formula & system & method & remark & Gibbs energy ΔG of the post-reactive complex relative to the reactants at infinite separation (25 °C) [kJ mol⁻¹] \\
\hline
aqueous cleavage of the B-O bond of B(OH)2-OPO(OH)2 (a cluster model of borophosphosilicate glass) by H3PO4 & explicit solvation by 3 further H2O, 1 mol dm⁻³ etchant, by an associative mechanism & ωB97M-V/SMD//B3LYP-D4 & this method missed its lab check & 0.8 \\